LDA predicts that the Co-Cu-Al compound CoCuAl5 in Cm has a V/N of 14 Å³/atom. PBEsol gives YSc2Al2N5 in R-3m a theoretical direct band gap of 1.320 eV. PBE+U predicts that CaGd3Si8 (calcium gadolinium silicide) in R32 has a largest local magnetic moment (spin contribution) of 7.040 μ_B. revPBE gives a freestanding sheet of PbSnO2 (lead tin oxide) a theoretical band gap Eg of 2.3 eV. PET-OMAD-S (machine-learned potential) gives CrN in P-6m2 (+1.2% biaxial strain in the (11-20) plane) a strain energy of 5.279 meV per atom and an average in-plane stress (tensile positive) of 8.476 GPa. PET-MAD-S 1.6 (machine-learned potential) predicts that ordered Hf0.5Ti0.5N in R3m (remark: without LO-TO splitting) has a maximum zone-center phonon frequency (no LO-TO splitting) of 531 cm^-1. MS2 gives a sheet of GeSSe a theoretical direct band gap of 1.023 eV. rVV10 predicts that ZnSn3O4 (zinc tin oxide) in P4mm (remark: without LO-TO splitting) has a maximum zone-center phonon frequency (no LO-TO splitting) of 516 cm^-1.